Computed values

At the PBEsol level, neutral Au on the Ga site (site 1 of 3) in Ni$_{4}$AuGa$_{3}$ in P4/mmm, #123 (supercell of 32 atoms) shows a density of states within about 0.4 eV of the Fermi energy of 0.485 states/eV per atom.
According to r2SCAN+D3(BJ), neutral In on the Se site (next to 1 Ge and 3 In) in SnGeIn$_{4}$Se$_{8}$ in R3m, #160 (supercell of 28 atoms) has a density of states within about 0.4 eV of the Fermi energy of 0.238 states/eV per atom.
According to HISS, neutral Mg on the Sn site in Mg$_{2}$Au$_{4}$Sn in C2/m, #12 (supercell of 42 atoms) has a density of states within about 0.4 eV of the Fermi energy of 0.247 states/eV per atom.
At the PBEsol level, a neutral missing Ag atom (next to 6 Ag and 6 Al) in Ag$_{5}$Al$_{7}$ in P2/m, #10 (supercell of 24 atoms) shows a density of states within about 0.4 eV of the Fermi energy of 0.359 states/eV per atom.